TM run on gray antimony (Sb), Au at a substitutional site (Au_{Sb}), Au doping level: 3.12% finished: density of states within about 0.4 eV of the Fermi level = 0.301 states/eV per atom
r²SCAN run on YSc5P6(010) (C2/m), film 16.9 angstroms in thickness finished: mean distance to the nearest neighbour = 2.635 Å, distance between the film's outermost nuclei = 15.51 Å, shortest distance between two atoms = 2.551 Å
LDA run on Sr5N2S2(010) (C2/m), film 7.3 angstroms in thickness (remark: doubtful: it includes the strain energy of another functional's geometry) finished: surface energy = 0.84 J/m2
HSE06 run on La2Pt3AuAl4 (P-4m2), neutral Pt vacancy (V_{Pt}) (5-fold site), 40-atom cell, μi = μi(pure element) (remark: doubtful: it includes the strain energy of another functional's geometry) finished: formation energy = 3.36 eV
vdW-DF run on BaLaTe2 (R-3m), substitutional P impurity at the Te site (P_{Te}), on 1 of 14 sublattice sites finished: substitution energy = 0.01 eV
GAM run on FeCo4Ni3(11-20) (R3m), film 6.1 angstroms in thickness finished: work function = 4.17 eV
LDA run on InAl5Sb6 (Pm), substitutional Ge impurity at the Sb site (Ge_{Sb}) (site 6 of 6), on 1 of 12 sublattice sites finished: substitution energy = 0.93 eV
rVV10+SOC run on BaSr2RhO5 (Immm), (010) surface, 5.9 Å film finished: density of states within about 0.2 eV of the Fermi level = 0.442 states/eV per atom, largest spin moment on one atom = 0.472 μB, largest orbital moment on one atom, in size = 0.035 μB
r2SCAN+D3(BJ) run on Pt3TeS2Se3 (Cm), two-dimensional (2D) nanosheet, 1 monolayer finished: cleavage energy = 0.42 J/m2
r²SCAN run on Sc2ZrTiCo4 (P4/mmm) (remark: doubtful) finished: net magnetic moment = 0.28 μB/atom
MS0 run on TiRu3Al2 (P-3m1) (remark: doubtful: it includes the strain energy of another functional's geometry) finished: formation energy = -0.85 eV/atom
r²SCAN run on Fe3O4 (I41/amd), substitutional Si impurity at the Fe site (Si_{Fe}) (4-fold site), on 1 of 12 sublattice sites finished: spin polarisation near the Fermi level = -99.90 %, net spin moment of the cell = 50 μB, largest spin moment on one atom = 4.036 μB
BEEF-vdW run on Mg8Rh2Au (C2/m), (001) surface, 12.4 Å film finished: work function = 3.23 eV
LDA run on RhTe6Cl3 (R-3c), neutral Cl self-interstitial (Cl_{i}), 40-atom cell, μi = μi(pure element) (remark: doubtful: it includes the strain energy of another functional's geometry) finished: formation energy = -0.37 eV
WC run on AuGa (Pnma), Zn substituting for Ga, 1 in 16 finished: density of states within about 0.4 eV of the Fermi level = 0.264 states/eV per atom
PBEsol run on Cr (Pm-3n), (111) surface, 6.8 Å film finished: work function = 4.20 eV; vs experiment: Cr (phase not stated): work function 4.5 eV (clean surface in vacuum)